First-principles data

Compound & Symmetry & Case & Theory & Remark & Result & lab value \\
\hline
ZrTe & P-6m2 & -2.4% uniaxial strain along [11-20] & LAK & - & density of states within about 0.2 eV of the Fermi level 0.126 states/eV per atom & - \\
Ag$_2$SbF$_8$ & No. 12 & - & r²SCAN+D3(BJ) & - & volume 14.2 Å³/atom & - \\
BeHgZn2Se4 & R3m & +1% uniaxial strain along [0001] & PBEsol & - & energy relative to the unstrained cell 0.677 meV/atom; uniaxial stress, positive in tension 1.022 GPa & - \\
MnW$_2$Ti & No. 129 & +1.2% biaxial strain in the (001) plane & LAK & - & volume 15.2 Å³/atom & - \\
Cd3Sn2Se2Te3 & C2/m & +0.75% biaxial strain in the (001) plane & HISS & - & calculated band gap 0.00 eV & - \\
phi-In$_2$Ag & No. 140 & +1.5% uniaxial strain along [001] & r²SCAN+SOC & doubtful: the k-mesh, or the interpolation on it, may be too coarse & energy relative to the unstrained cell 0.813 meV/atom; uniaxial stress, positive in tension 0.958 GPa & - \\
PbTe & No. 194 & started as NiAs type & LDA & - & shear modulus (Hill average) 21.46 GPa; Young's modulus (Hill average) 55.80 GPa; elastic constant C11 58.35 GPa; elastic constant C12 33.36 GPa; elastic constant C13 40.91 GPa; elastic constant C33 82.11 GPa & PbTe (Fm-3m): shear modulus 21.1 GPa (300 K, ultrasonic pulse-echo), Young's modulus 58 GPa \\
Ta$_6$PbC$_3$Ge$_4$ & No. 160 & - & PET-MAD-S 1.6 (machine-learned potential) & - & formation energy 0.47 eV/atom & - \\
BaScB2O6 & R-3 & - & LDA & doubtful: it includes the strain energy of another functional's geometry & formation energy -3.18 eV/atom & - \\
MoV$_3$Nb$_2$ & No. 166 & - & PBEsol & doubtful: the average over energy may be far from the value at the Fermi level itself, and can even change the other way & density of states within about 0.2 eV of the Fermi level 0.832 states/eV per atom & - \\
Pd$_9$La$_2$Sr & No. 166 & at 4 GPa & r2SCAN & - & density of states within about 0.4 eV of the Fermi level 0.496 states/eV per atom & - \\
Al$_7$P$_5$As$_2$ & No. 119 & - & MACE-MPA-0+D3(BJ) (machine-learned potential) & - & shear modulus (Hill average) 41.56 GPa; Young's modulus (Hill average) 109.5 GPa; elastic constant C11 165.5 GPa; elastic constant C12 48.06 GPa; elastic constant C13 83.52 GPa; elastic constant C33 134.0 GPa & - \\
KInF3 & R-3 & - & PBEsol & doubtful & mean electron effective mass 0.66 m_e & - \\
PdTiGe & No. 62 & -1.5% biaxial strain in the (100) plane, other dimensions held & MACE-MPA-0 (machine-learned potential) & - & energy relative to the unstrained cell 8.574 meV/atom; mean in-plane stress, positive in tension -6.113 GPa & - \\
Nb$_3$P$_4$ & No. 71 & - & r2SCAN & - & formation energy -0.29 eV/atom & - \\
GaAgS$_2$ & No. 166 & +1.5% shear strain between [11-20] and [1-100] & r²SCAN+rVV10 & - & calculated band gap 1.09 eV & unstrained GaAgS2 (phase not stated): band gap 2.7 eV (single crystal, approximate) \\
C6H6S6 & P21/c & at 1.5 GPa & rVV10 & - & hole mass (harmonic mean over directions) 4.739 m_e & - \\
NaLaCa$_2$Se$_4$ & No. 65 & - & r2SCAN & - & hole mass (harmonic mean over directions) 0.604 m_e & - \\
Bi$_2$SnHf$_6$ & No. 189 & - & r2SCAN & - & calculated band gap 0.00 eV & - \\
Ag6ZnGa & P4/mmm & - & r2SCAN & - & formation energy 0.01 eV/atom & - \\
Au$_3$Y$_2$Si & No. 25 & - & MS-PBEl & - & density of states within about 0.2 eV of the Fermi level 0.416 states/eV per atom & - \\
MoTaSi & No. 62 & - & PET-OMat-S (machine-learned potential) & - & bulk modulus 220 GPa & - \\
Ni5Co2SiGe3 & P3m1 & +5.4% shear strain between [1-100] and [11-20] & r2SCAN & - & density of states within about 0.4 eV of the Fermi level 0.641 states/eV per atom; energy relative to the unstrained cell 6.768 meV/atom; shear stress 3.394 GPa & - \\
Hf$_3$S$_4$Te$_2$ & No. 156 & - & r²SCAN+D3(BJ) & - & volume 24.9 Å³/atom & - \\
AlGaIr$_4$Fe$_2$ & No. 123 & - & LDA & without LO-TO splitting & highest zone-center phonon frequency 349 cm-1 & - \\
TiZrTe$_6$ & No. 2 & - & SevenNet-0 (machine-learned potential) & doubtful: it includes the strain energy of another functional's geometry & formation energy -0.64 eV/atom & - \\
Pd4AuAgSn4 & Pm & - & r²SCAN+rVV10 & - & volume 19.2 Å³/atom & - \\
Al$_3$Co$_2$Mo & No. 123 & - & RPA@r²SCAN & - & formation energy -0.35 eV/atom & - \\
V$_3$Zr & No. 129 & - & SevenNet-l3i5 (machine-learned potential) & - & volume 15.8 Å³/atom & - \\
inverse Heusler CoMn$_2$Ge & No. 216 & +3.6% uniaxial strain along [110] & PBEsol & doubtful & density of states within about 0.2 eV of the Fermi level 0.795 states/eV per atom; mean Fermi velocity 1.247 10⁵ m/s; spin polarisation near the Fermi level 95.72 %; largest spin moment on one atom 2.646 μB; energy relative to the unstrained cell 11.05 meV/atom; uniaxial stress, positive in tension 9.233 GPa & - \\
Ga$_2$Pt$_2$ScAl & No. 164 & - & r²SCAN-L & - & formation energy -0.79 eV/atom & - \\
AlNiCoNb & No. 131 & - & PBEsol & doubtful & largest spin moment on one atom 0.853 μB & - \\